Computed values

[DFT (PBEsol)] Fe5Cu2Ni (R-3m, No. 166): net magnetic moment μ = 1.7 Bohr magnetons per atom
[DFT-LDA] PtPd3Fe4 (I4/mmm, No. 139), spins ferromagnetic: net magnetic moment μ = 1.6 Bohr magnetons per atom
[DFT-LDA] Mn2Al3Ga3 (P2/m, No. 10): net magnetic moment μ = 0.4 Bohr magnetons per atom
[LDA+U] Mn2NiO8 (P-3, No. 147), spins 120° spiral: net magnetic moment μ = 0.0 Bohr magnetons per atom